At the DFT-r2SCAN level, a film of Re3Zr on amorphous HfO2 (remark: a learned potential made the glass) shows a vacuum work function of the separated metal slab of 3.55 eV and a work of adhesion W_ad for rigid separation of 3.18 J m⁻².
At the DFT-r2SCAN level, a film of Ta3Ti on amorphous Al2O3 (remark: a learned potential made the glass) shows a vacuum work function of the separated metal slab of 3.65 eV and a work of adhesion W_ad for rigid separation of 3.47 J m⁻².